Computed values

α-cristobalite SiO₂(101) with single silanols (one OH per surface Si) at 4.9 per nm², reaction O-SbI2* + H2O → O-SbI(OH)* + HI (co-reactant's ligand exchange; following O-H* + SbI3 → O-SbI2* + HI; the grafted Sb is bonded to one O of the surface), 1.63 nm² supercell | r²SCAN+rVV10 | d(Sb–O) at the TS (bond formed): 1.97 Å | d(H–O) at the TS (bond formed): 1.01 Å | d(H–I) at the TS (bond formed): 1.77 Å | R(O-H) in the transition-state geometry, shorter of the two bonds broken: 1.38 Å | TS bond length of the longer of the two O–H bonds that are cleaved: 1.58 Å | R(Sb-I) in the transition-state geometry, bond broken: 3.62 Å
BCl₂ + NiPr₂ dissociation channel of the isolated BCl₂(NiPr₂) molecule | ωB97M-V//ωB97X-D3(BJ) (remark: not checked against measurements) | bond dissociation energy D_0: 5.30 eV
reaction HfCp2N* → HfCp2* + N* on Hf/N-terminated HfN(100) | r²SCAN+rVV10//rev-vdW-DF2 (remark: this method puts whole depositions too far uphill; an adsorbate's ring lies on the surface, and has nearly left its metal) | ΔE of reaction with adsorbates at infinite separation: 2.35 eV
the aqueous reaction HCl + TiF3(OSi(OH)3) → Si(OH)4 + TiF3Cl, undissociated molecules at 1 mol/L in pure water, no explicit solvent | PBE0-D3(BJ)/SMD//B3LYP-D4 (remark: checked against only a few measurements) | reaction free energy at 25 °C: -2.5 kJ/mol
V_As near the interface of coherently strained In₀.₅Ga₀.₅As on InP(001), 0.8 Å deep in In₀.₅Ga₀.₅As from interface 1, site coordinated by 1 Ga and 3 In | hybrid DFT (HSE06) (remark: one site in one model; one charge is only metastable; this method missed its lab check) | offset ΔQ of the potential energy minima in the configuration coordinate diagram, +3/+1: 18.0 amu^½ Å
tungsten substituted for silicon at the (131) twin boundary in C54-structured TiSi₂, substituting on the most compressed Si site, one solute atom per 0.73 nm², with a the shortest axis and c the longest | DFT (r2SCAN) (remark: not checked against measurements) | impurity segregation energy with respect to a substitutional lattice site in bulk TiSi₂ (negative if bound): -0.48 eV
Ta₅N₆ [P6₃/mcm, No. 193], Co_N defect | optB86b-vdW on r²SCAN geometries (remark: not checked against measurements) | E_sol(Co) vs. bulk Co and N₂: 3.42 eV
m-ZrO₂, Sr_Zr–Ge_Zr pair, charge -1, spin 1/2, about C1 symmetry, nucleus: Zr with 7 O at 2.07 to 2.21 Å, 2.16 Å from the atom with the most spin | hybrid DFT (HSE06) (remark: this charge is never the stable one) | net unpaired spin inside the atomic Voronoi polyhedron: -0.006 electrons | PAW-sphere s spin population of the atom: -0.001 electrons | integrated d spin density inside the atomic PAW sphere: -0.004 electrons
NbN [P6̄m2, No. 187], Cd impurity, chemical-potential range limited by precipitation of the pure elements or by vacancies forming spontaneously, without other compounds as competing phases | RPBE on r²SCAN geometries (remark: the same calculation in r2SCAN missed its lab check; a structure wasn't relaxed in its final electronic state) | Nb-rich equilibrium activation enthalpy of diffusion via V_Nb, with its most stable site as the zero of energy: 5.45 eV | equilibrium E_a for Nb-vacancy-assisted diffusion from the ground-state site, N-rich: 3.54 eV
C on Ga's site with added H near the interface of Al2O3 on GaN(0001), Ga-face GaN(0001)/Al₂O₃, interface no. 1, 3.3 Å on the GaN side | TASK (remark: one site in one model; a metastable level in HSE06; the passivant doesn't stay bonded at the defect; includes a wider rearrangement of the stack; involves a charge at which the stack's own anions bond to each other; the same calculation in HSE06 missed its lab check) | defect transition level (+4/+3) above E_V of GaN: 1.25 eV
bare Au(111), band of the symmetric Si-C stretch of CH3 bonded to Si (one mode per cell) at the reacting site after the step SiMe3(NMe2) → SiMe3* + NMe2*, 1.2 nm² cell | DFT (PBEsol) (remark: the real surface's full reconstruction is left out; the product may have lower forms) | average length of the stretching bonds: 1.877 Å
B substituting for Si at the Σ5 (210)[001] symmetric tilt grain boundary in diamond-cubic Si, substituting for Si on the boundary plane, charge -1, one solute atom per 0.99 nm² | DFT (r2SCAN) (remark: not checked against measurements; no finite-size charge correction) | E_seg relative to a substitutional site in bulk Si (negative if bound): 0.12 eV
single interstitial Ir atom in a-MgAl₂O₄, charge state q = +2, electron chemical potential at midgap, average over the cells' most stable sites | PBEsol on r²SCAN geometries (remark: not checked against measurements; a learned potential made the glass) | solution energy relative to bulk Ir: 4.95 eV | insertion energy relative to an isolated Ir atom: -3.42 eV
O out-diffusion at the Ti(0001) surface, 1.9 O atoms/nm², from the most stable subsurface site within 2.15 Å of the surface to the most stable surface site | RPBE on rescaled rev-vdW-DF2 geometries (remark: the same calculation in rev-vdW-DF2 missed its lab check; magnetic, but relaxed without spin) | overall ΔE‡ (no ZPE correction): 0.77 eV
Hf on Ga's site with added H near the interface of amorphous Al2O3 on β-Ga2O3(-201), 2.3 Å from interface 1 on the β-Ga₂O₃ side | DFT (r2SCAN) (remark: one site in one model; its depth differs with its charge; this method missed its lab check) | O–H bond length in charge state +2: 0.976 Å | O-H stretch harmonic vibrational frequency in the +2 charge state: 3565 cm^-1 | anharmonic oxygen-hydrogen stretching wavenumber, charge +2: 3363 cm^-1 | harmonic O-D bond-stretching wavenumber, charge state q = +2: 2596 cm^-1 | anharmonic O-D LVM wavenumber, q = +2: 2488 cm^-1
HfO₂/SiO₂ gate stack on Si(001), added O atom (bonded to 2 Si at 1.62 Å with an angle of 124°; 1.1 Å into the amorphous SiO2 from the Si/SiO2 interface at the channel's upper face) at interstitial O (charge 0; 1.1 Å into the amorphous SiO2 from the Si/SiO2 interface at the channel's upper face) in a stack | PBEsol ΔSCF on HSE06 geometries (remark: atoms' shifts narrowly missed their lab check; one small model of the interface; atoms move off their sites) | ΔBE of O 1s (reference: mean line inside the a-SiO₂ on top of the channel, defect absent): -0.49 eV | ΔE_IS(O 1s) relative to the mean line in defect-free amorphous SiO₂ on the channel's upper face: -0.25 eV | final-state (screening) part of the O 1s shift relative to the mean line inside the amorphous SiO₂ on the channel's upper face without the defect: -0.24 eV